Task: estimate the r²SCAN+rVV10 result for ReTcBr₈ (Pc).
Answer: net magnetic moment μ 0.00 μ_B/atom

Task: estimate the r2SCAN result for Pa₂VRe₃ (P6₃/mmc).
Answer: net magnetic moment μ 0.00 μ_B/atom